PBE0 predicts that AlGa3Sb4 in P-43m (remark: doubtful: it includes the strain energy of another functional's geometry) has an alloy formation enthalpy from the F-43m parent compounds GaSb and AlSb of 1.626 meV atom⁻¹.
PBE+D4 gives AlGaSb<sub>2</sub> in P-4m2, #115 an alloy formation enthalpy from the F-43m parent compounds GaSb and AlSb of 4.730 meV atom⁻¹.